First-principles data

NbRbCl$_{6}$ (space group No. 148)
functional: DFT (r2SCAN)
E$_{f}$: -1.75 eV atom⁻¹